{"formula": "the gas-phase dissociative electron attachment e⁻ + SiF(NCO) → Si(NCO) + F⁻", "xc": "r2SCAN-D4//ωB97X-D3(BJ)", "remark": "not checked against measurements", "minimum energy thermochemically required for the reaction at 0 K [eV]": 2.93}
{"formula": "Sn in place of one Ru atom 1.3 Å below the Al-terminated RuAl(100) surface", "xc": "r2SCAN+rVV10 on rescaled rev-vdW-DF2 geometries", "remark": "the same calculation in rev-vdW-DF2 missed its lab check on pure metals; metastable, as the impurity lies lower away from the site", "substitution energy referenced to solid α-Sn and solid Ru [eV]": 2.59, "segregation energy relative to the equivalent site 4.3 Å below the surface (negative if this site is favored) [eV]": 1.48}
{"formula": "Si-substituted beta-Ga2O3 (C2/m, Ga-site fraction 2.5%, dopant concentration 9.5×10²⁰ cm⁻³)", "case": "neutral dopant in a periodic supercell, site coordinated by 4 O, undoped r2SCAN lattice parameters, without SOC", "xc": "DFT (r2SCAN)", "remark": "the same calculation in HSE06 missed its lab check", "Burstein–Moss shift of the undoped host at the same electron concentration in the rigid-band approximation [eV]": 1.048, "m*e,opt of the undoped host in the RBA at matched carrier density [m0]": 0.426, "unscreened plasma frequency ħω_p (rigid-band model of the undoped host, same electron density) [eV]": 1.76}
{"formula": "a-SiO2 with an OH site density of 4.1 sites/nm²", "case": "reaction [C5H9O2]* + Hf(NMe2)4 → NMe2* + [C5H9O2]Hf(NMe2)3 (Hf(NMe2)4 = tetrakis(dimethylamido)hafnium) at a full inhibitor layer of pivalic acid (bound by tBuCOOH + OH* → C5H9O2* + H2O; 2.8 per nm²), 1.45 nm² surface unit cell", "xc": "rev-vdW-DF2//r2SCAN+rVV10", "remark": "not checked against measurements; an unconfirmed saddle; one patch of a glass that a learned potential made; the slab has a lower form", "saddle-point energy relative to the isolated reactants [eV]": 1.10, "ΔE‡ (from the adsorbed state) [eV]": 1.81}